First-principles data

reaction Si3H8* → SiH3SiH2* + SiH3* on Si-terminated IrSi(011) (axes b < a < c) precovered with 5.1 F per nm², 1.57 nm² cell; harmonic transition-state theory on RPBE//rev-vdW-DF2 (remark: a bond is so stretched that an adsorbate may be little more than its pieces; the surface itself rearranges; only an estimate, as no saddle converged; further bonds break past the saddle); log₁₀(k_−1/s⁻¹), reverse step, per site with θ = 1 for each reacting adsorbate, T = 300 °C: -9.8
ordered Hf0.5Zr0.5O2 (space group Pc, #7), oxygen-site sulfur, polar orthorhombic phase, Hf and Zr in alternate (001) planes, charge +3, spin 1/2, on the O site with 2 Hf and 1 Zr at a mean 2.11 Å, about C1 symmetry, nucleus: S with 1 O at 1.64 Å, 1 Zr at 2.46 Å and 3 Hf at 2.51 to 3.03 Å, part of the defect and with the most spin; HSE06 (remark: this charge is never the stable one; the isotropic part lacks core polarization); ³³S Fermi contact hyperfine coupling: 115 MHz; anisotropic ³³S hyperfine parameter b (A∥ = a + 2b): 47.5 MHz
silicon-doped Hf0.25Zr0.75O2 in the polar Pca2_1 phase, Si on 3.12% of cation sites, stress-free, one quasi-random Zr24Hf7SiO64 cell, uniform polarization reversal with the polar and spacer layers swapping roles; r2SCAN (remark: not checked against measurements); E_reversed − E_initial (dopants fixed in place): 0.7 meV per formula unit; ½ΔP on switching, c-axis component: 45.4 μC cm⁻²
IrAl (space group Pm-3m, #221), bromine trapped by the iridium vacancy, Br next to 8 Al and 5 Ir; r2SCAN+rVV10 on rescaled r2SCAN geometries (remark: not checked against measurements; the real crystal is probably full of vacancies, unlike this ideal one; the small cell strains the interstitial, raising its energy); interstitial Br–vacancy binding energy without zero-point correction (positive = attractive): 5.52 eV; vacancy trap binding energy for the bromine interstitial (attraction positive, r2SCAN ZPVE included): 5.55 eV